Within PBE, MnP-type GePt (Pnma) is found to have an electronic DOS in a window of about ±0.2 eV centered on the Fermi energy of 0.268 states/eV per atom. Within PBE, an Al3CuLa(100) slab (I4mm) (4.3-Å-thick slab) is found to have an electronic DOS in a window of about ±0.2 eV centered on the Fermi energy of 0.660 states/eV per atom. Within LDA, a (10-10) film of ScAgGe (about 8 Å thick (on the ordered crystal's own axes), with Au for the outermost Ag) is found to have an electronic DOS in a window of about ±0.2 eV centered on the Fermi energy of 0.522 states/eV per atom. a HfN2Zr(010) slab (C2/m) (4.8-Å-thick slab) was studied in r2SCAN, where its electronic DOS in a window of about ±0.2 eV centered on the Fermi energy equals 0.643 states/eV per atom. Within r2SCAN, a CoGePd(100) slab (P4/nmm) (5.4-Å-thick slab) is found to have an electronic DOS in a window of about ±0.2 eV centered on the Fermi energy of 0.617 states/eV per atom, a spin polarization near the Fermi level of -31.35 % and a largest local spin magnetic moment μ_spin of 1.735 μ_B. a Si2TiZr(100) slab (Pmn21) (5.6-Å-thick slab) was studied in RPBE, where its electronic DOS in a window of about ±0.2 eV centered on the Fermi energy equals 0.530 states/eV per atom. A thin film exposing the (100) face of GePt2Si (t_film ≈ 7 Å, surface ∥ parent {110}_tet) was studied in PW91, where its electronic DOS in a window of about ±0.2 eV centered on the Fermi energy equals 0.261 states/eV per atom. Within PW91, a HfTi2(11-20) slab (P-6m2) (9.3-Å-thick slab) is found to have an electronic DOS in a window of about ±0.2 eV centered on the Fermi energy of 1.538 states/eV per atom. Within LDA, an Ag3Zn(0001) slab (P63/mmc) (9.3-Å-thick slab) (remark: doubtful) is found to have an electronic DOS in a window of about ±0.2 eV centered on the Fermi energy of 0.303 states/eV per atom. a CoCu2Ru(11-20) slab (P3m1) (5.1-Å-thick slab) was studied in PBEsol, where its electronic DOS in a window of about ±0.2 eV centered on the Fermi energy equals 0.985 states/eV per atom, its spin polarization near the Fermi level equals -22.53 % and its largest local spin magnetic moment μ_spin equals 1.666 μ_B. a CoNiPd(11-20) slab (P3m1) (3.9-Å-thick slab) was studied in PBEsol, where its electronic DOS in a window of about ±0.2 eV centered on the Fermi energy equals 1.427 states/eV per atom, its spin polarization near the Fermi level equals -74.30 % and its largest local spin magnetic moment μ_spin equals 2.014 μ_B. A (100) film of InSb (about 14 Å thick, with Bi for the outermost Sb) was studied in PBE+D3(BJ), where its electronic DOS in a window of about ±0.2 eV centered on the Fermi energy equals 0.443 states/eV per atom. Within PBE, a BaSi(100) slab (Cmcm) (10.1-Å-thick slab) is found to have an electronic DOS in a window of about ±0.2 eV centered on the Fermi energy of 0.719 states/eV per atom. Within vdW-DF, an atomically thin sheet of MoReS8Ta2 (Cm) (2-layer stack) is found to have an electronic DOS in a window of about ±0.2 eV centered on the Fermi energy of 0.342 states/eV per atom. a CoCu(001) slab (P2/m) (18.2-Å-thick slab) was studied in PBEsol, where its electronic DOS in a window of about ±0.2 eV centered on the Fermi energy equals 0.888 states/eV per atom, its spin polarization near the Fermi level equals -62.79 % and its largest local spin magnetic moment μ_spin equals 1.673 μ_B. The (100) face of costibite (CoSSb) (9.1-Å-thick slab) was studied in PBE, where its electronic DOS in a window of about ±0.2 eV centered on the Fermi energy equals 0.708 states/eV per atom.